Calculated properties

- Cr2WAlN4 (space group P3m1): r²SCAN (remark: doubtful) density of states within about 0.4 eV of the Fermi level 0.588 states/eV per atom
- rhombohedral Bi (space group R-3m): revTPSS (remark: doubtful) density of states within about 0.4 eV of the Fermi level 0.191 states/eV per atom
- AuAg9In2 (space group Cmmm), +1.6% uniaxial strain along [100], other dimensions held: r²SCAN density of states within about 0.4 eV of the Fermi level 0.283 states/eV per atom, uniaxial stress, positive in tension 2.361 GPa
- cobalt tungsten phosphide CoWP (space group Pnma, no. 62): revPBE (remark: doubtful: the average over energy may be far from the value at the Fermi level itself, and can even change the other way) density of states within about 0.4 eV of the Fermi level 0.636 states/eV per atom
- copper titanium aluminum selenide CuTi4AlSe8 (space group F-43m, no. 216): GGA-PBE density of states within about 0.4 eV of the Fermi level 0.599 states/eV per atom, spin polarisation near the Fermi level 37.49 %, largest spin moment on one atom 0.498 μB
- hafnium zirconium tungsten carbide Hf4ZrW3C8 (space group Cm, no. 8): r²SCAN density of states within about 0.4 eV of the Fermi level 0.245 states/eV per atom
- niobium molybdenum selenide NbMoSe4 (space group Pmma, no. 51), at 2 GPa: r²SCAN+SOC (remark: doubtful) density of states within about 0.4 eV of the Fermi level 0.483 states/eV per atom
- Ti-W-Al compound Ti3W2Al11 (space group P4mm, no. 99): GGA-PBE density of states within about 0.4 eV of the Fermi level 0.402 states/eV per atom
- ordered W0.75Mo0.25Te2 (space group Pm, no. 6), uniaxial [001] strain of +2.25%, laterally clamped: LDA+SOC density of states within about 0.4 eV of the Fermi level 0.324 states/eV per atom
- Au2CuIn (space group P3m1): GGA-PBEsol density of states within about 0.4 eV of the Fermi level 0.311 states/eV per atom
- tungsten tantalum silicide W4TaSi7 (space group Amm2, no. 38), at 4 GPa: vdW-DF-cx density of states within about 0.4 eV of the Fermi level 0.339 states/eV per atom
- calcium manganese phosphide CaMn2P2 (space group P-3m1, no. 164), nonmagnetic calculation: GGA-PBEsol density of states within about 0.4 eV of the Fermi level 1.123 states/eV per atom, energy relative to the ferromagnetic start 95.67 meV per Mn atom
- Ga2PCl (space group P3m1, no. 156): GGA-PBEsol density of states within about 0.4 eV of the Fermi level 0.157 states/eV per atom
- chromium tungsten hafnium nitride Cr2WHfN4 (space group P3m1, no. 156), under biaxial strain of -3% in the (0001) plane, other dimensions fixed: r²SCAN (remark: doubtful) density of states within about 0.4 eV of the Fermi level 0.471 states/eV per atom, energy relative to the unstrained cell 44.51 meV/atom, mean in-plane stress, positive in tension -26.16 GPa
- Au-Pd-Sn compound AuPdSn2 (space group P-31m, no. 162), in the AuCuSn2 lattice: LAK (remark: doubtful) density of states within about 0.4 eV of the Fermi level 0.352 states/eV per atom
- cobalt nickel silicide Co4NiSi10 (space group I4/m, no. 87), (001) biaxial strain, ε = -2.25%: GGA-PBEsol density of states within about 0.4 eV of the Fermi level 0.275 states/eV per atom, energy relative to the unstrained cell 8.908 meV/atom, mean in-plane stress, positive in tension -5.253 GPa
- tungsten titanium vanadium oxide WTi2VO8 (space group C222, no. 21), uniaxial [010] strain of +3.6%, laterally clamped: SCAN density of states within about 0.4 eV of the Fermi level 0.382 states/eV per atom, spin polarisation near the Fermi level 70.30 %, largest spin moment on one atom 2.020 μB
- HfTi2VO8 (space group Pmmm): revTPSS (remark: doubtful) density of states within about 0.4 eV of the Fermi level 0.174 states/eV per atom, spin polarisation near the Fermi level 93.68 %
- InAgO (space group P-42m): GGA-PBE density of states within about 0.4 eV of the Fermi level 0.208 states/eV per atom
- hafnium tungsten vanadium oxide HfWV2O8 (space group Cmmm, no. 65), nonmagnetic calculation: DFT-LDA density of states within about 0.4 eV of the Fermi level 0.767 states/eV per atom
- SrLiSn (space group P63/mmc), +1% biaxial strain in the (0001) plane: GGA-PBEsol (remark: doubtful) density of states within about 0.4 eV of the Fermi level 0.215 states/eV per atom
- W3TaS4Se4 (space group P3m1, no. 156): PBE+D3(BJ) (remark: doubtful) density of states within about 0.4 eV of the Fermi level 0.195 states/eV per atom
- Ta6NbC7 (space group R-3m): LAK density of states within about 0.4 eV of the Fermi level 0.303 states/eV per atom
- Ni-Ag compound NiAg4 (space group C2/m, no. 12): r²SCAN density of states within about 0.4 eV of the Fermi level 0.473 states/eV per atom
- Mo2VReS8 (space group Pmm2), +2.4% biaxial strain in the (010) plane, other dimensions held: PBE+D3(BJ) density of states within about 0.4 eV of the Fermi level 0.400 states/eV per atom, energy relative to the unstrained cell 12.88 meV/atom, mean in-plane stress, positive in tension 5.196 GPa
- Pt4S3Se3Te2 (space group Pm): PBE+D3(BJ) density of states within about 0.4 eV of the Fermi level 0.415 states/eV per atom
- GeSi3C3Sn (space group P3m1, no. 156), (0001) biaxial strain, ε = +2%: DFT-LDA density of states within about 0.4 eV of the Fermi level 0.133 states/eV per atom
- ZrTi4Nb3N8 (space group R3m), at 10 GPa: DFT-LDA density of states within about 0.4 eV of the Fermi level 0.378 states/eV per atom
- niobium tungsten carbide Nb3W3C5 (space group Cm, no. 8): r²SCAN+rVV10 density of states within about 0.4 eV of the Fermi level 0.392 states/eV per atom
- Cu2PBr (space group P-6m2, no. 187), at 6 GPa: r²SCAN+rVV10 density of states within about 0.4 eV of the Fermi level 0.303 states/eV per atom
- cobalt sulfide Co3S4 (space group Fd-3m, no. 227): GGA-PBE density of states within about 0.4 eV of the Fermi level 0.670 states/eV per atom
- titanium vanadium cobalt silicide TiVCo2Si2 (space group P21/m, no. 11), under biaxial strain of +2% in the (001) plane, other dimensions fixed: DFT-LDA (remark: doubtful: the average over energy may be far from the value at the Fermi level itself, and can even change the other way) density of states within about 0.4 eV of the Fermi level 0.779 states/eV per atom